crystal, symmetry, system, method, result
Co2NiAl3, C2/m, "-4.5% biaxial strain in the (001) plane, other dimensions held", r2SCAN, average DOS within approximately ±0.2 eV of the Fermi level 0.351 states/eV per atom; E_strained − E_unstrained 70.04 meV per atom; mean in-plane stress (negative in compression) -23.60 GPa
Ti2SSe3, Pm, [100] axis strained uniaxially by +1.5%, LDA, average DOS within approximately ±0.2 eV of the Fermi level 0.272 states/eV per atom
SnPbSi, Imm2, -, AM05, average DOS within approximately ±0.2 eV of the Fermi level 0.199 states/eV per atom
Mo4InGeC2, P-6m2, -, PBEsol, average DOS within approximately ±0.2 eV of the Fermi level 0.518 states/eV per atom; arithmetic mean of the Voigt and Reuss shear moduli 95.56 GPa; modulus of elasticity (Hill average) 248.6 GPa; elastic stiffness constant C11 317.9 GPa; elastic stiffness constant C12 126.2 GPa; elastic stiffness constant C13 165.4 GPa